{"formula": "post-perovskite magnesium metasilicate", "case": "+2.25% shear strain between [010] and [100]", "measured": "unstrained MgSiO3 (enstatite, Pbca): band gap = 8.8 eV (300 K, normal-incidence specular reflectance)", "xc": "HSE06", "computed bandgap energy [eV]": 7.09}
{"formula": "orthorhombic Al2Bi3In", "sg": "Imm2", "xc": "r2SCAN", "theoretical density [g/cm³]": 6.436, "average nearest-neighbor distance ⟨dNN⟩ [Å]": 2.780, "lattice parameter a [Å]": 4.594, "lattice parameter b [Å]": 13.77, "lattice parameter c [Å]": 6.491, "Bi-site bond length averaged over the 4 nearest neighbours [Å]": 2.813}
{"formula": "MgCoGa", "sg": "I4mm", "case": "on the lattice of MgRuGa", "xc": "HSE06", "computed bandgap energy [eV]": 0.00}
{"formula": "InGeS3", "sg": "C2/m", "case": "-3% biaxial strain in the (001) plane", "xc": "LDA", "E_strained − E_unstrained [meV atom⁻¹]": 8.985, "mean in-plane stress σ∥ (positive = tensile) [GPa]": -2.253}